[HSE06] barium uranium silver sulfide (Ba3UAgS6) in R-3c, no. 167, Ta substitutional on U (Ta_U), substituted fraction x = 1/4 (remark: doubtful: the k-points may have missed a band edge, or a crossing of bands): computed largest spacing between adjacent energy levels near the Fermi level = 2.596 eV, computed gap between the highest occupied and lowest unoccupied levels = 2.596 eV